{"formula": "SrPSe3", "sg": "P21/c", "case": "Bi substituting for Se (site 2 of 3), 1 in 24", "xc": "r2SCAN+D3(BJ)-ATM", "total magnetic moment per cell [μ_B]": 1, "maximum local spin moment [μ_B]": 0.264}
{"formula": "orthorhombic InCuHfSe3", "sg": "Cmcm, no. 63", "case": "neutral Cu antisite on the Hf site (Cu_Hf), 36-atom supercell", "xc": "DFT-PBEsol", "remark": "doubtful: the moment doesn't fit the electron count, so bands are partly filled on this k-mesh", "total magnetic moment per cell [μ_B]": 0.648, "maximum local spin moment [μ_B]": 0.120}
{"formula": "orthorhombic Rb2MnSe2", "sg": "Ibam, no. 72", "case": "Co substituting for Mn (Co_Mn), 1 out of 6", "xc": "BEEF-vdW", "remark": "not the ground state", "total magnetic moment per cell [μ_B]": 28, "maximum local spin moment [μ_B]": 4.267}
{"formula": "trigonal Ba3MgFe2O9", "sg": "P-3m1, no. 164", "case": "neutral vacancy on the Ba sublattice (V_Ba) (site 2 of 2), 30-atom supercell", "xc": "DFT-r2SCAN", "remark": "doubtful: the moment doesn't fit the electron count, so bands are partly filled on this k-mesh", "total magnetic moment per cell [μ_B]": 0.800, "maximum local spin moment [μ_B]": 2.236}